| formula | system | method | remark | electromechanical coupling kt² [%] |
|---|---|---|---|---|
| wz-AlN containing Mg and Zr at overall cation-site fractions of 25% and 25%, with both dopants limited to every other (0001) cation layer | Al24Mg12Zr12N48 cell at its equilibrium lattice parameters | DFT-LDA | the same calculation in r2SCAN+rVV10 missed its lab check | 20.9 |
| w-ZnS:Cd with Cd at 50% of cation sites | zero external stress, random alloy modelled by one Zn24Cd24S48 SQS | DFT (PBEsol) | not checked against measurements | 1.0 |
| wurtzite GaN co-doped with Be (25% of cation sites) and Ge (25% of cation sites) | zero external stress, random alloy modelled by one Ga24Be12Ge12N48 SQS | DFT (PBEsol) | not checked against measurements | 0.7 |